DFT results

At the hybrid DFT (HSE06) level, substitutional Au on the Si site (Au_Si) in β-SiC (3C polytype, charge -1, spin 1, about C3v symmetry, nucleus: C with 4 Si at 1.87 to 1.89 Å, 4.82 Å from the atom with the most spin, mean of 3 alike) (remark: the ground state is unsure) shows a ¹³C hyperfine A-tensor eigenvalue closest to zero of 2.02 MHz, an intermediate-magnitude principal value of the ¹³C hyperfine tensor of 2.05 MHz, a ¹³C hyperfine principal value A_zz (largest in magnitude) of 5.14 MHz and a core polarisation term of the ¹³C isotropic HFCC of -0.98 MHz.